Mg2AgInTe4 [I-42m], Si substituting for In, 1 in 4 by r2SCAN+rVV10 (remark: doubtful: it includes the strain energy of another functional's geometry) → substitutional energy 2.12 eV
Zr$_{2}$Sb [I4/mmm], (100) surface, slab thickness = 4.1 Å by hybrid DFT (HSE06) (remark: doubtful: it includes the strain energy of another functional's geometry) → surface energy 1.63 J/m2
ordered W$_{0.75}$Mo$_{0.25}$Ru$_{3}$ [Pmm2], V$_\text{Ru}^{0}$ center (site 5 of 8), supercell of 32 atoms by DFT (r2SCAN) → average outward movement of the atoms coordinating the defect site -0.021 Å, largest host-atom relaxation distance 0.056 Å
ordered Sn$_{0.4}$Ge$_{0.6}$S$_{0.2}$Te$_{0.5}$Se$_{0.3}$ [Pm] by optB86b-vdW → median photon energy hν for optical transitions 1.714 eV, mixing enthalpy with respect to R3m Sn$_{2}$Ge$_{3}$SSe$_{4}$ and R3m Sn$_{2}$Ge$_{3}$STe$_{4}$ 12.99 meV/atom